MS2 gives Ge2Si (space group P-3m1) (-0.75% biaxial strain in the (0001) plane) a mean atomic volume of 21.6 Å³ per atom.
r²SCAN gives ordered AgGaS1.5Te0.5 (space group C2, #5) a conduction-band effective mass of 0.15 m_0.
LAK gives TiRhGe (space group P-62m, #189) (remark: doubtful: it includes the strain energy of another functional's geometry) an E_f of -0.74 eV atom⁻¹.
HISS gives SnSi4C (space group Imm2, #44) (remark: without LO-TO splitting) a highest optical phonon frequency at Γ of 603 cm-1.
PBEsol gives RbAgTl2BrCl3 (space group Pm, #6) a bulk modulus B0 of 15 GPa.
HSE06 predicts that LiVPd2 (space group P4/mmm, #123) (remark: without LO-TO splitting) has a highest optical phonon frequency at Γ of 403 cm-1.
rVV10 predicts that In2Ga2Te3Se3 (space group Cm) has a bulk modulus B0 of 31 GPa.
MACE-MPA-0 (machine-learned potential) gives LaGa2Ge2 (space group P-3m1, #164) an elastic constant C44 of 23.14 GPa, a Voigt-Reuss-Hill Poisson ratio ν_VRH of 0.324, a polycrystalline longitudinal elastic wave velocity vl of 3.780 km/s, a transverse acoustic velocity vT in polycrystalline form of 1.928 km/s and a Debye temperature from elastic constants of 226.2 K.
HSE06 predicts that PtS (space group P42/m, #84) (+1.5% biaxial strain in the (001) plane) has an out-of-plane strain ε⊥ for the (001) orientation of -1.213 %.
HSE03 predicts that RbCuTe (space group P63/mmc, #194) (on the lattice of KCuTe) has a calculated band-gap energy of 1.67 eV.
Stillinger-Weber (force field) gives ordered Cd0.5Zn0.5S0.75Te0.25 (space group R3m, #160) (-2% biaxial strain in the (0001) plane) (remark: without LO-TO splitting) a highest optical phonon frequency at Γ of 447 cm-1.
r²SCAN gives SrMgC4 (space group Cmmm, #65) (remark: without LO-TO splitting) a highest optical phonon frequency at Γ of 1970 cm-1.
BLYP predicts that SrCd2SnSi (space group I4mm, #107) has an E_f of -0.19 eV atom⁻¹.
SevenNet-0 (machine-learned potential) predicts that VInF3 (space group Pm-3m, #221) has a mean atomic volume of 16.0 Å³ per atom.
rVV10 gives ordered In0.25Ga0.75Te0.75Se0.25 (space group P3m1, #156) (+1.5% biaxial strain in the (0001) plane) a lowest optical-branch frequency at the BZ center (negative for an imaginary mode) of 16.58 cm-1.
HISS predicts that Al5P2As2Sb (space group R3m) has a calculated band-gap energy of 1.10 eV.